Sr2FeRuO6 in C2/m, (20-1) surface, ending in half a plane of Fe over O, from the bulk band edges; DFT-HSE06; IP: 4.96 eV
lithium bismuth palladium oxide Li8Bi2PdO10 in C2/m, (010) slab, Li8Bi2PdO10-terminated, with Li8Bi2PdO10 beneath, from the bulk band edges; DFT-HSE06; electron affinity: 3.62 eV
intermetallic Sc8RhPd2 in C2/m, (010) slab, Sc8RhPd2-terminated, with Sc8RhPd2 beneath; DFT-r2SCAN; electron work function: 3.53 eV
magnesium cadmium oxide MgCdO2 in Cm, Pr dopant on a Cd site (Pr_Cd), site 2a at 0.51 0 0.51; r2SCAN with HSE06 band edges (remark: 4f levels left out); (+1/0) CTL above the VBM: 2.36 eV; (+1/0) CTL below the CBM: 0.06 eV
BaBAsO5 in P3121, (21-30) slab, terminated by O (out of BO2), with O (out of BO2), BaAsO (out of Ba2BAs2O), O, O, BaAs (out of BaAsO), BO (out of BO2), O, O, O, 2 O, BO2, BaBAsO (out of Ba2BAs2O), O, O, BaAs (out of BaAsO) and BO2 beneath, from the bulk band edges; DFT-HSE06; electron affinity: 2.32 eV
ErZn12 in I4/mmm, (110) surface, ending in 2 Zn over 2 Zn and ErZn2; DFT-r2SCAN; electron work function: 4.36 eV
Mg4TeSe3 in R3m, (11-20) slab, Mg4TeSe3-terminated, with Mg4TeSe3 beneath, from the bulk band edges; r2SCAN+rVV10; electron affinity: 3.44 eV
intermetallic Mn2NbAl in Fm-3m, (111) slab, Nb-terminated, with Mn beneath; DFT-r2SCAN; electron work function: 3.31 eV